First-principles data

| Compound | Space group | Case | Method | Result |
|---|---|---|---|---|
| Ni1 V2 | Fmmm | -1% biaxial strain parallel to (010) | PET-OMat-S (machine-learned potential) | strain-induced change in total energy 2.041 meV per atom; average in-plane stress (tensile positive) -2.811 GPa |
| O8 Ti1 Zn6 | Fm-3m | -1.5% strain applied along the [111] axis | PET-OMat-S (machine-learned potential) | strain-induced change in total energy 1.338 meV per atom; applied uniaxial stress (σ > 0 for tension) -2.591 GPa |